DFT results

We ran r2SCAN on a Ga atom (bonded to 4 O at 1.80 to 1.85 Å) in reduced-density amorphous InGaZnO4 (ρ = 5.53 g cm⁻³) (pristine structure from quench run 7) (remark: such values missed their lab check; a learned potential made the glass) and found that its ⁷¹Ga quadrupole coupling C_Q (eQV_zz/h) is 15.0 MHz and its EFG tensor asymmetry is 0.29.
When a Ga atom (bonded to 4 O; to 5 O without the defect; 2.33 Å from the defect) at an O vacancy holding one H (charge +1; as H on metal; the missing O was bonded to 3 Ga and 1 Zn; nearest metals Ga at 1.8 Å, Ga at 2.2 Å, Ga at 2.3 Å, Zn at 2.3 Å and Ga at 2.9 Å) in amorphous In-Ga-Zn oxide (In:Ga:Zn = 1:3:2) is calculated with HSE06 on r2SCAN geometries (remark: such values missed their lab check; a learned potential made the glass), the ⁷¹Ga quadrupole coupling C_Q (eQV_zz/h) is 11.3 MHz.
When a Ga atom (bonded to 5 O and 1 H; to 5 O without the defect; 2.05 Å from the defect) at interstitial H (charge -1; as H on metal; nearest metals Zn at 1.5 Å, Ga at 2.1 Å, In at 2.6 Å, In at 3.2 Å and Ga at 3.5 Å) in amorphous indium gallium zinc oxide with an atomic ratio of In:Ga:Zn = 2:1:1 is calculated with LAK on r2SCAN geometries (remark: such values missed their lab check; a learned potential made the glass; usually not the lowest form at this charge), the ⁷¹Ga quadrupole coupling C_Q (eQV_zz/h) is 16.3 MHz.
We ran r2SCAN on a Ga atom (bonded to 4 O at 1.81 to 1.89 Å) (the higher in coupling of 2 such) in amorphous ternary oxide containing gallium and zinc in a mole ratio of 1 to 2 (pristine structure from quench run 1) (remark: such values missed their lab check; a learned potential made the glass) and found that its ⁷¹Ga quadrupole coupling C_Q (eQV_zz/h) is 11.4 MHz and its EFG tensor asymmetry is 0.74.
When a Ga atom (bonded to 6 O; 3.85 Å from the defect) at an O vacancy (charge 0; the missing O was bonded to 4 Ga; nearest metals Ga at 1.4 Å, Ga at 2.0 Å, Ga at 2.1 Å, Ga at 2.2 Å and Ga at 3.4 Å) in amorphous-phase Ga2O3 is calculated with r2SCAN (remark: such values missed their lab check; a learned potential made the glass), the ⁷¹Ga quadrupole coupling C_Q (eQV_zz/h) is -10.7 MHz and the EFG tensor asymmetry is 0.85.
We ran LAK on r2SCAN geometries on a Ga atom (bonded to 4 O; 2.83 Å from the defect) at an O vacancy holding two H (charge 0; as two H on metals; the missing O was bonded to 1 In and 3 Ga; nearest metals Ga at 2.1 Å, Ga at 2.1 Å, In at 2.3 Å, Ga at 2.8 Å and In at 3.5 Å) in amorphous ternary oxide containing indium and gallium in a mole ratio of 1 to 5 (remark: such values missed their lab check; a learned potential made the glass) and found that its ⁷¹Ga quadrupole coupling C_Q (eQV_zz/h) is 15.4 MHz.
We ran HSE06 on r2SCAN geometries on a Ga atom (with a share of the trapped electrons; neighbours O at 1.82, 1.89 and 1.89 Å; nearest metal In at 3.05 Å; 1.81 Å from the defect) at an O vacancy (charge 0; the missing O was bonded to 2 In and 1 Ga; nearest metals Ga at 1.8 Å, In at 2.1 Å, In at 2.6 Å, In at 3.1 Å and In at 3.2 Å) in amorphous indium gallium zinc oxide with an atomic ratio of In:Ga:Zn = 10:1:1 (remark: such values missed their lab check; a learned potential made the glass; it may ionize in a larger cell) and found that its ⁷¹Ga quadrupole coupling C_Q (eQV_zz/h) is -10.3 MHz and its EFG tensor asymmetry is 0.38.
We ran LAK on r2SCAN geometries on a Ga atom (bonded to 5 O at 1.87 to 2.18 Å) in amorphous ternary oxide containing gallium and zinc in a mole ratio of 2 to 1 (pristine structure from quench run 2) (remark: such values missed their lab check; a learned potential made the glass; the sign means little, as η is near 1) and found that its ⁷¹Ga quadrupole coupling C_Q (eQV_zz/h) is 13.8 MHz.
When a Ga atom (bonded to 5 O at 1.83 to 1.99 Å) in amorphous indium gallium zinc oxide with an atomic ratio of In:Ga:Zn = 1:2:1 (pristine structure from quench run 1) is calculated with LAK on r2SCAN geometries (remark: such values missed their lab check; a learned potential made the glass), the ⁷¹Ga quadrupole coupling C_Q (eQV_zz/h) is 8.2 MHz.
When a Ga atom (bonded to 6 O at 1.87 to 2.33 Å) in amorphous ternary oxide containing indium and gallium in a mole ratio of 1 to 1 (pristine structure from quench run 4) is calculated with HSE06 on r2SCAN geometries (remark: such values missed their lab check; a learned potential made the glass; the sign means little, as η is near 1), the ⁷¹Ga quadrupole coupling C_Q (eQV_zz/h) is 15.7 MHz.
We ran HSE06 on r2SCAN geometries on a Ga atom (bonded to 4 O; 3.81 Å from the defect) at interstitial H (charge +1; as a hydroxyl; nearest metals Zn at 2.3 Å, Zn at 2.4 Å, Zn at 2.4 Å, Zn at 2.6 Å and Zn at 2.7 Å) in amorphous indium gallium zinc oxide with an atomic ratio of In:Ga:Zn = 1:1:4 (remark: such values missed their lab check; a learned potential made the glass; includes a lasting rearrangement of the glass) and found that its ⁷¹Ga quadrupole coupling C_Q (eQV_zz/h) is -25.9 MHz.
We ran r2SCAN on a Ga atom (bonded to 4 O; 3.03 Å from the defect) at an O vacancy holding one H (charge +1; as H on metal; the missing O was bonded to 4 Ga; nearest metals Ga at 1.8 Å, Ga at 2.0 Å, Ga at 2.2 Å, Ga at 2.2 Å and Ga at 3.3 Å) in amorphous ternary oxide containing indium and gallium in a mole ratio of 1 to 2 (remark: such values missed their lab check; a learned potential made the glass) and found that its ⁷¹Ga quadrupole coupling C_Q (eQV_zz/h) is 9.6 MHz and its EFG tensor asymmetry is 0.36.
When a Ga atom (neighbours O at 1.86, 1.87 and 1.88 Å; H at 1.56 Å; nearest metal In at 3.07 Å; 1.56 Å from the defect) at an O vacancy holding two H (charge 0; as two H on metals; the missing O was bonded to 2 In and 2 Ga; nearest metals Ga at 1.7 Å, Ga at 2.2 Å, In at 2.4 Å, In at 2.4 Å and Zn at 3.6 Å) in amorphous In-Ga-Zn oxide (In:Ga:Zn = 4:2:3) is calculated with LAK on r2SCAN geometries (remark: such values missed their lab check; a learned potential made the glass; the sign means little, as η is near 1), the ⁷¹Ga quadrupole coupling C_Q (eQV_zz/h) is -19.1 MHz and the EFG tensor asymmetry is 0.97.
When a Ga atom (neighbours O at 1.83, 1.85 and 1.86 Å; H at 1.60 Å; nearest metal Ga at 3.10 Å; 1.6 Å from the defect) at an O vacancy holding one H (charge +1; as H on metal; the missing O was bonded to 2 In and 1 Ga; nearest metals Ga at 1.8 Å, In at 2.2 Å, In at 2.4 Å, Ga at 3.4 Å and Zn at 3.5 Å) in amorphous indium gallium zinc oxide with an atomic ratio of In:Ga:Zn = 3:1:2 is calculated with LAK on r2SCAN geometries (remark: such values missed their lab check; a learned potential made the glass), the ⁷¹Ga quadrupole coupling C_Q (eQV_zz/h) is 7.5 MHz and the EFG tensor asymmetry is 0.49.
When a Ga atom (bonded to 4 O; 3.76 Å from the defect) at interstitial H (charge -1; as a hydroxyl; nearest metals Ga at 2.5 Å, In at 2.5 Å, Ga at 2.6 Å, Ga at 3.0 Å and Ga at 3.0 Å) in amorphous indium gallium zinc oxide with an atomic ratio of In:Ga:Zn = 2:3:1 is calculated with HSE06 on r2SCAN geometries (remark: such values missed their lab check; a learned potential made the glass; it may ionize in a larger cell; metals trap two of the electrons, and in HSE06 such forms are almost never as stable as charge +1), the ⁷¹Ga quadrupole coupling C_Q (eQV_zz/h) is 11.4 MHz.
We ran HSE06 on r2SCAN geometries on a Ga atom (with a share of the trapped electrons; neighbours O at 1.91, 1.93, 2.06 and 2.23 Å; nearest metal In at 2.68 Å; 1.56 Å from the defect) at an O vacancy (charge 0; the missing O was bonded to 1 In and 2 Ga; nearest metals Ga at 1.6 Å, In at 1.7 Å, Ga at 2.4 Å, Zn at 2.6 Å and In at 3.4 Å) in amorphous indium gallium zinc oxide with an atomic ratio of In:Ga:Zn = 3:1:1 (remark: such values missed their lab check; a learned potential made the glass) and found that its ⁷¹Ga quadrupole coupling C_Q (eQV_zz/h) is 19.0 MHz and its EFG tensor asymmetry is 0.13.